We ran one-shot HSE06 on r2SCAN+rVV10 orbitals and geometries on a freestanding ZrO2 membrane with (001) faces and 4 cation layers, derived from the tetragonal P42/nmc polymorph ((a, b, c) = (3.6, 3.6, 5.2) Å for indexing, 2:1 F-for-O exchange on both faces, 2 O replaced per face per 26 Å² cell) (remark: not checked against measurements; the film left that phase as it relaxed, and what it became depends on the search) and found that its excess energy per surface area (mean of both faces, relative to the crystal and free HF and H2O at 0 K) is -1.324 J/m², its energy relative to the bulk monoclinic (P21/c) phase and free HF and H2O at 0 K is -437.2 meV per cation and its energy change from the bare film (per O replaced by 2 F, taking up HF and giving off H2O, negative if favorable) is -2.079 eV.
We ran r2SCAN on r2SCAN+rVV10 geometries on a free-standing (111) film of 8 cation layers cut from polar orthorhombic (Pca21) HfO2 (polar axis c, with 4 H2O taken up on each face per 45 Å² cell) (remark: not checked against measurements; includes the effect of the field from its faces' net charge) and found that its excess energy per surface area (mean of both faces, relative to the crystal and free H2O at 0 K) is -0.087 J/m² and its energy relative to the bulk monoclinic (P21/c) phase and free H2O at 0 K is 46.5 meV per cation.
When a freestanding (011)-oriented Hf0.5Zr0.5O2 thin film 5 cation layers thick, cut from the ferroelectric orthorhombic Pca2_1 phase (c-axis polarization, alternating hafnium and zirconium planes, uncovered surfaces) is calculated with PBEsol on r2SCAN+rVV10 geometries (remark: not checked against measurements; includes the effect of the field from its faces' net charge; it may have no barrier to the lower form; only metastable), the excess energy per surface area (mean of both faces, relative to the crystal) is 1.667 J/m² and the energy relative to the bulk monoclinic (P21/c) phase is 835.1 meV per cation.